- gaseous Si(allyl)(OMe)3, name: (allyl)trimethoxysilane: ωB97M-V//ωB97X-D3(BJ) (remark: not checked against measurements) IP_ad 8.26 eV
- the aqueous cleavage of the Si-N bond of Si(NHSiH3)2F-NHSiH3 (a cluster model of silicon nitride) by H3PO4 with H3O⁺, 3 further explicit waters, etchant at 1 mol/L, its parts already together, an alternative to the lowest path found, associative path: PBE0-D3(BJ)/SMD//B3LYP-D4 (remark: this method missed its lab check; ωB97M-V's Si-N barriers are far below those from measured etch rates) effective activation Gibbs energy at 25 °C (maximum rise above the lowest preceding minimum, reactants included) 43.1 kJ/mol
- β-Ga2O3 [C2/m], Al on Ga's site next to Mg on Ga's site, charge -1, on the Ga site with 6 O at 1.94 to 2.08 Å: DFT (r2SCAN) (remark: such values missed their lab check, which had only other elements) Ga 2p E_B(defective) − E_B(pristine) in the initial-state picture for an atom 2.7 Å from the defect centre -0.42 eV, Ga 2p E_B(defective) − E_B(pristine) in the initial-state picture for an atom 2.9 Å from the defect centre -0.49 eV, Ga 2p E_B(defective) − E_B(pristine) in the initial-state picture for an atom 4.0 Å from the defect centre -0.27 eV, initial-state Ga 2p ΔBE referenced to the defect-free host (1 atom, distance to defect center 4.5 Å, algebraic minimum over 2 nonequivalent sites at that distance) -0.47 eV, Ga 2p BE(defective) − BE(pristine), initial state only, single atom, higher-valued of 2 kinds of site at 4.5 Å from the defect centre -0.24 eV
- bare Al(111), ordered monolayer of the phosphonic acid C11H25O4P (R-PO(OH)2 → RPO3H* + ½ H2, R = 11-hydroxyundecyl): BEEF-vdW on rev-vdW-DF2 geometries (remark: this kind of calculation missed its lab check) surface density that minimises the energy per adsorbed molecule (3.63, 4.15 and 4.84 compared) 4.15 molecules/nm²
- the gas-phase ligand exchange SiH2(CH3)(N(CH3)2) + Al(CH3)3 → SiH(CH3)2(N(CH3)2) + AlH(CH3)2: ωB97M-V//ωB97X-D3(BJ) (remark: not checked against measurements) Δ_rH(298 K) -4.1 kJ/mol, molar Gibbs energy change on reaction at 100 °C and a pressure of 1 bar -6.0 kJ/mol, molar Gibbs energy change on reaction at 200 °C and a pressure of 1 bar -7.0 kJ/mol, molar Gibbs energy change on reaction at 300 °C and a pressure of 1 bar -8.0 kJ/mol, molar Gibbs energy change on reaction at 400 °C and a pressure of 1 bar -9.1 kJ/mol
- 4H-silicon carbide, Cd_{Si} defect, 4H polytype, charge -1, spin 1/2, on the hexagonal site of Si, about C1 symmetry, nucleus: C with 4 Si at 1.87 to 1.89 Å, 2.87 Å from the atom with the most spin, mean of 2 alike: DD-PBE0 on HSE06 geometries carbon-13 contact hyperfine coupling 8.55 MHz, axial component b of the carbon-13 hyperfine tensor (A∥ = a + 2b) 3.61 MHz, site spin magnetisation (Voronoi-cell integration) 0.032 electrons
- first transition state for In–N bond cleavage in In(OH)F(H₂O)-NHIn(OH)₂(H₂O) (InN cluster model) by H₃PO₄ in water, 3 further explicit waters, etchant at 1 mol/L, a path on which the metal first binds the new group; at this point: In-O forms: ωB97M-V/SMD//B3LYP-D4 Wiberg bond order between the central In and the leaving N 0.48, intrinsic atomic orbital partial charge on the central indium atom 1.60 e, leaving-nitrogen IAO charge -0.99 e, bond order (Wiberg) of the nascent In–O bond 0.10
- amorphous multicomponent oxide with In, Ga and Zn cations in a mole ratio of 1:1:2, O atom (bonded to 1 In, 1 Ga and 2 Zn; 2.64 Å from the defect) at an O vacancy holding one H (charge -1; as H on metal; the missing O was bonded to 2 In and 2 Zn; nearest metals Zn at 1.7 Å, Zn at 2.0 Å, In at 2.1 Å, In at 2.1 Å and In at 3.1 Å): DFT (r2SCAN) (remark: such values missed their lab check; a learned potential made the glass; it may ionize in a larger cell; metals trap two of the electrons, and in HSE06 such forms are almost never as stable as charge +1) ¹⁷O quadrupolar coupling constant C_Q -3.85 MHz, asymmetry parameter of the nuclear quadrupole interaction 0.20
- CH₃CH(CH₃)NH₂ surface species on a Ni₂Al₃(101̄1) slab with aluminum termination: RPBE//rev-vdW-DF2 (remark: the same calculation in rev-vdW-DF2 missed its lab check on binding energies) harmonic Gibbs free energy of adsorption at 10 Pa and 200 °C 0.60 eV, harmonic Gibbs free energy of adsorption at 10 Pa and 300 °C 0.85 eV, harmonic Gibbs free energy of adsorption at 10 Pa and 400 °C 1.11 eV
- amorphous oxide of In and Zn in the atomic ratio 1:5, Zn atom (bonded to 3 O and 1 H; to 4 O without the defect; 1.73 Å from the defect) at an O vacancy holding one H (charge +1; as H on metal; the missing O was bonded to 4 Zn; nearest metals Zn at 1.9 Å, Zn at 2.0 Å, Zn at 2.1 Å, Zn at 2.1 Å and Zn at 3.5 Å): DFT (r2SCAN) (remark: not checked against measurements; a learned potential made the glass; without the cell's charged background, about 0.2 eV higher per unit of positive charge; with the core hole its sign may differ) Zn 1s BE shift (initial state only) vs. mean Zn BE of the defect-free film 0.86 eV, change in the atom's initial-state Zn 1s binding energy on introducing the defect 0.97 eV
- single Sb_ad on clean W₂N(001) (β-Mo₂N type, tetragonal): RPBE (remark: the same calculation in r2SCAN+rVV10 missed its lab check on barriers; the surface is metastable, as it has a lower form) hopping diffusion barrier E_hop along the lowest-barrier direction 1.672 eV
- Si₀.₅Ge₀.₅(100) bearing OH at the Si end and H at the Ge end of each dimer, zigzagging along the dimer row, band of the Si-O stretch of OH bonded to Si (mixed with the motion of the slab's own bonds; bend of OH bonded to Si; 2 modes per cell) at the reacting site after the step O-H* + HfCl4 → O-HfCl3* + HCl, lateral cell size 1.2 nm²: DFT-PBEsol (remark: not checked against measurements; one random arrangement of the alloy; the product may have lower forms) integrated IR absorption intensity per cell, polarised along the surface normal 0.2 km/mol
- titanium monosilicide [#62], free-standing (100) slab, 1.95 nm thick,, 24 atomic layers, Ti termination top and bottom, bulk-truncated d_12(Ti–Si) = 0.86 Å: DFT (r2SCAN) (remark: not checked against measurements) energy per atom relative to the bulk crystal at 0 K 0.233 eV per atom, surface excess energy based on nominal area at 0 K 2.47 J/m^2
- amorphous In-Ga oxide (In:Ga = 2:1), Ga atom (bonded to 5 O; 3.38 Å from the defect) at interstitial H (charge -1; as a hydroxyl; nearest metals In at 2.1 Å, In at 2.4 Å, In at 2.4 Å, In at 2.7 Å and In at 2.8 Å): HSE06 on r2SCAN geometries (remark: such values missed their lab check; a learned potential made the glass; the structure isn't a minimum in HSE06; it may ionize in a larger cell; metals trap two of the electrons, and in HSE06 such forms are almost never as stable as charge +1) C_Q (e²qQ/h) of ⁷¹Ga -18.4 MHz
- amorphous multicomponent oxide with In, Ga and Zn cations in a mole ratio of 2:1:3, O atom (bonded to 2 In and 2 Zn; 3.34 Å from the defect) at an O vacancy holding two H (charge +2; as one H on metal and a hydroxyl; the missing O was bonded to 4 In; nearest metals In at 2.2 Å, In at 2.2 Å, In at 2.5 Å, Zn at 3.0 Å and In at 3.1 Å): LAK on r2SCAN geometries (remark: such values missed their lab check; a learned potential made the glass; includes a lasting rearrangement of the glass) ¹⁷O quadrupolar coupling constant C_Q 3.38 MHz
- free-standing (101) slab of polar orthorhombic (Pca21) Hf₀.₅Zr₀.₅O₂ with 8 cation layers, polar along c, Hf and Zr ordered in alternate layers, positive face with 4 adsorbed H₂O minus 1 H⁺, negative face with 4 adsorbed H₂O plus 1 H⁺, all per 37 Å²: r2SCAN on r2SCAN+rVV10 geometries (remark: not checked against measurements; the bare film is only metastable) H₂O adsorption energy per cell relative to the bare film (negative = favorable) -11.199 eV
- amorphous oxide of Ga and Zn in the atomic ratio 2:1, O atom (of a hydroxyl; neighbours Ga at 1.84 Å (which has 4 O), Zn at 1.89 Å (4 O); H at 0.987 Å; 0.99 Å from the defect) at interstitial H (charge +1; as a hydroxyl; nearest metals Zn at 2.4 Å, Ga at 2.5 Å, Ga at 2.8 Å, Ga at 2.8 Å and Ga at 2.9 Å): DFT (r2SCAN) (remark: not checked against measurements; a learned potential made the glass; includes a lasting rearrangement of the glass; without the cell's charged background, about 0.2 eV higher per unit of positive charge; with the core hole its sign may differ) O 1s BE shift (initial state only) vs. mean O BE of the defect-free film 0.73 eV, change in the atom's initial-state O 1s binding energy on introducing the defect 0.97 eV
- reaction CH3OH* → CH3* + OH* on Ru(10-15) precovered with 1.2 dmbd per nm², 1.69 nm² cell, dmbd: 2,3-dimethylbutadiene: optB88-vdW//rev-vdW-DF2 (remark: the same calculation in rev-vdW-DF2 missed its lab check on clean surfaces' barriers) activation barrier relative to the adsorbed reactant 1.31 eV, reverse activation energy relative to the separately adsorbed products 2.75 eV, E_TS relative to the gas-phase reactant 0.32 eV
- Cu(hfac)(vtms) adsorbed on Al-terminated θ-CuAl2(001) precovered with 5.5 C2H5 per nm², 1.83 nm² cell, hfac: hexafluoroacetylacetonate, vtms: vinyltrimethylsilane, SiC5H12: optB88-vdW//rev-vdW-DF2 (remark: the same calculation in rev-vdW-DF2 missed its lab check on clean surfaces; the surface itself rearranges; it may split as it lands; it binds differently on the clean surface) ΔΔE_ads vs. clean surface (positive = weaker binding) 2.46 eV
- O vacancy with added H near the interface of SiO₂ on Si₀.₇₅Ge₀.₂₅(110) strained to Si, depth in a-SiO₂ = 0.3 Å, relative to interface 1: DFT (r2SCAN) (remark: one site in one model; includes a wider rearrangement of the stack; not checked against measurements) H binding energy at fixed charge state q = -1 (free-atom reference, positive = bound) 3.27 eV
- amorphous multicomponent oxide with In, Ga and Zn cations in a mole ratio of 3:2:1, O atom (bonded to 2 In and 1 Ga at 1.84 to 2.22 Å), defect-free, melt-quenched sample 6: r2SCAN with semicore states (remark: such values missed their lab check; a learned potential made the glass) ¹⁷O quadrupolar coupling constant C_Q 5.51 MHz
- wet-etch step in which aqueous NH₂O⁻ breaks the Si-Ge bond of the SiGe cluster model SiH(OH)₂-GeH₃, associative pathway, 3 additional explicit waters, etchant concentration 1 mol/L: ωB97M-V/SMD//B3LYP-D4 (remark: this method missed its lab check; ωB97M-V's barriers for Ge and SiGe are far above those from measured etch rates) gas-phase electronic energy component of the Gibbs free energy of activation at 25 °C 20.4 kJ/mol, implicit solvation contribution to the free energy barrier at 25 °C 9.1 kJ/mol, ZPE contribution to ΔG‡ at 25 °C 2.9 kJ/mol, thermal enthalpy term in the activation free energy at 25 °C -5.4 kJ/mol, −TΔ‡S (25 °C) 14.6 kJ/mol
- perovskite CaTiO₃/CaHfO₃ (111) superlattice, P21/c structure, 3/1 cation layers per period, no external stress, a ≤ b ≤ c in pseudocubic notation: DFT (LDA) (remark: not checked against measurements) a 3.801 Å, lattice parameter b 3.818 Å, lattice parameter c 3.818 Å, V_f.u. 55.38 Å3, mean interoctahedral B–X–B bond angle 150.7 degrees, maximum absolute deviation of the lattice angles α, β, γ from 90° 1.4 degrees
- cubic cadmium telluride, P_{Cd} defect: hybrid DFT (HSE06) zero-phonon line energy E_ZPL for capture of a hole by the defect with charge 0 1.16 eV, Franck–Condon shift for hole capture at charge 0 0.81 eV, average phonon energy for hole capture in charge state 0 16 meV, S (Huang–Rhys, lower bound) for h⁺ capture at q = 0 51.6, classical barrier ΔE_b for non-radiative hole capture in the 0 charge state 0.04 eV
- amorphous oxide of Ga and Zn in the atomic ratio 5:1, Ga atom (bonded to 4 O; 3.76 Å from the defect) at an O vacancy holding one H (charge -1; as H on metal; the missing O was bonded to 3 Ga; nearest metals Ga at 1.8 Å, Ga at 1.8 Å, Ga at 1.9 Å, Zn at 3.6 Å and Ga at 3.6 Å): DFT (r2SCAN) (remark: such values missed their lab check; a learned potential made the glass; metals trap two of the electrons) C_Q (e²qQ/h) of ⁷¹Ga 19.6 MHz, asymmetry parameter of the nuclear quadrupole interaction 0.55
- monoclinic HfO2 [P21/c], Lu on Hf's site next to a vacancy of O, charge -1, on the O site with 4 Hf at 2.14 to 2.25 Å, atom: O with 2 Hf at 2.00 to 2.08 Å and 1 Lu at 2.16 Å, 2.2 Å from the defect: r2SCAN ΔSCF (remark: such values missed their lab check) oxygen 1s core-electron binding energy minus its value at the same site in the defect-free lattice -0.58 eV, O 1s binding energy minus its site-averaged value in the defect-free lattice -0.83 eV, initial-state component of the oxygen 1s XPS chemical shift, referenced to the same crystallographic site in the defect-free host -0.60 eV, final-state relaxation contribution to the O 1s BE shift from the perfect-lattice value at the same site 0.02 eV
- Cl out-diffusion at the Ti(0001) surface, 1.9 Cl atoms/nm², from the most stable subsurface site within 2.15 Å of the surface to the most stable surface site: RPBE on rescaled rev-vdW-DF2 geometries (remark: not checked against measurements; magnetic, but relaxed without spin) zero-point-exclusive overall barrier height 0.10 eV
- Si dangling bond (backed by two Si and one O) near the interface of SiO2 on Si(001) under 1.5% biaxial tension, 0.7 Å into the Si from interface 2, total charge 0, reaction: Si• + H2 → Si-H + H: HISS (remark: one path at one site in one model; the same calculation in HSE06 missed its lab check) reaction energy referenced to isolated reactants, with the products fully separated 1.09 eV
- rhombohedral lanthanum aluminate [#167], Hᵢ–Mg_{Al} pair, charge 0, C1 symmetry, local vibrational mode: the highest of 4, mainly a stretch of O-H: PBEsol at r2SCAN's lattice (remark: may depend on the cell's size and k-points; rough, as the stretch pulls hard on its neighbours) harmonic wavenumber 2845 1/cm
- amorphous oxide of In and Ga in the atomic ratio 1:1, O atom (bonded to 3 In and 1 Ga at 1.86 to 2.43 Å), defect-free, melt-quenched sample 7: r2SCAN with semicore states (remark: such values missed their lab check; a learned potential made the glass; the sign means little, as η is near 1) ¹⁷O quadrupolar coupling constant C_Q -2.62 MHz
- gas-phase dissociative electron attachment e⁻ + YEt2(NH2) → YEt(NH2)⁻ + C2H5: r2SCAN-D4//ωB97X-D3(BJ) (remark: not checked against measurements) 0 K thermochemical threshold energy 1.89 eV
- rhodium aluminide [#221], Zn diffusion via vacancies, substitutional on the Al site, paired with V_Al: RPBE on r2SCAN geometries (remark: the same calculation in r2SCAN missed its lab check) Q at fixed vacancy concentration 1.98 eV